magnesium cadmium zinc telluride (MgCdZn₈Te₁₀) (space group P1, No. 1), point defect V_Te (q = 0) (site 7 of 10), 40-site supercell, all Δμ = 0 relative to the elemental phases / GGA-PBEsol / formation energy: 3.03 eV
lanthanum yttrium indium selenide (LaY₂In₃Se₆) (space group C2/m, No. 12) / PET-OMAD-S (machine-learned potential) / formation energy: -1.27 eV per atom
Ta2WMoS8 (space group P3m1), Se substituting for S (site 6 of 8), 1 in 32 / v2-sregTM / density of states within about 0.4 eV of the Fermi level: 0.326 states/eV per atom
Fe₅Co₃ intermetallic (space group R3̄m, No. 166), point defect Al_Fe (next to 5 Co and 3 Fe), site fraction 1/20 / GGA-PBEsol / density of states within about 0.4 eV of the Fermi level: 0.660 states/eV per atom / spin polarisation near the Fermi level: -28.64 % / net spin moment of the cell: 68.42 μB / largest spin moment on one atom: 2.736 μB
LaAg₃Zn₂ intermetallic (space group P6/mmm, No. 191), point defect V_Zn (q = 0), calculated in a cell of 36 atoms / r²SCAN / mean outward shift of the defect site's first shell of neighbours: -0.050 Å / largest shift of a host atom: 0.119 Å
Y6PtZn5 (space group Cmmm), (010) surface, 22.3 Å film / GGA-PBEsol / work function: 3.58 eV
ZnIn₂ intermetallic (space group Fm3̄m, No. 225), point defect Sn_In, site fraction 1/16 / vdW-DF-cx (remark: doubtful: it includes the strain energy of another functional's geometry) / substitution energy: 0.02 eV
NbSnS₂Se₂ (space group C2/m, No. 12) / PBEsol+DMFT / largest lasting moment of a d shell in the paramagnet: 0.213 μB / largest instantaneous moment of a d shell: 1.712 μB / mass enhancement of the quasiparticles: 1.159
TaPtS₂Se₂ (space group P3m1, No. 156) / r2SCAN+rVV10 / density of states within about 0.4 eV of the Fermi level: 0.293 states/eV per atom
lead tin mercury telluride (PbSn₂HgTe₄) (space group Pmmm, No. 47), point defect Au_Sn, site fraction 1/8 / OFR2 / density of states within about 0.4 eV of the Fermi level: 0.336 states/eV per atom
Ta₃Nb₄C₃N₄ (space group P3m1, No. 156) / r²SCAN / formation energy: -0.93 eV per atom
La2FeZnC (space group P4/mmm), Ga substituting for Zn, 1 in 6 / BLYP (remark: doubtful: the cells may be in different spin or electronic states, so their differences needn't come from the stated change) / density of states within about 0.4 eV of the Fermi level: 0.710 states/eV per atom / spin polarisation near the Fermi level: -9.55 % / net spin moment of the cell: 2.485 μB / largest spin moment on one atom: 0.966 μB